cubic Al3Zn(111) surface [Pm-3m], 13.9 Å film by DFT-PBE -> workfunction 4.1 eV
rhombohedral C2LiMo(11-20) surface [R-3m], 4.6 Å film by DFT (LDA) -> workfunction 5.0 eV
monoclinic HfSe4V [C2/m], freestanding sheet, 1 layer by PBE+D3(BJ) -> workfunction 5.3 eV
fcc Sc(111) surface, 5.4 Å film by SCAN -> workfunction 3.7 eV; vs measured: Sc (hcp, P63/mmc): work function 3.5 eV
tetragonal AsFeLi(100) surface [P4/nmm], 7.5 Å film by DFT-PBE (remark: doubtful) -> workfunction 4.2 eV
BrClGe4P2, C-on-P substitution (site 1 of 2) in a sheet, 12.5% C by DFT-PBEsol (remark: doubtful) -> workfunction 5.3 eV
monoclinic MgPb(100) surface [C2/m], 11.0 Å film by DFT (LDA) -> workfunction 4.1 eV
Mg3Zn2O5 [C2/m], (100) surface, 8.7 Å film by DFT-PBE -> workfunction 5.1 eV